When an In atom (bonded to 5 O at 2.07 to 2.26 Å) in amorphous InGaZnO4 (cooled at 3 K/ps) (defect-free, quenched sample 8) is calculated with r²SCAN (remark: such values missed their lab check, which had only other elements; a learned potential made the glass; the sign means little, as η is near 1), the ¹¹⁵In C_Q is 151 MHz and the quadrupolar asymmetry parameter ηQ is 0.94.